crystal; case; theory; remark; net Ru growth per cycle (200 °C) [atoms/nm²]; net Ru growth per cycle (300 °C) [atoms/nm²]; net Ru growth per cycle (400 °C) [atoms/nm²]
three-step thermal Ru ALD (Ru(DMBD)(CO)3 → O2 → H2) on Ru(10-15); doses: 10 Pa for 2 s then 100 Pa for 10 s then 100 Pa for 10 s, with 5 s purges, dmbd: 2,3-dimethylbutadiene; a mean-field microkinetic model on optB88-vdW//rev-vdW-DF2 (worse than guessing on published processes); "this model missed its lab check; every site acts as a step edge in the model; the precursor already loosens a ligand as it lands; the model has no sink for the precursor's carbon, so any that stays limits growth; self-limited growth"; 3.9; 5.6; 4.6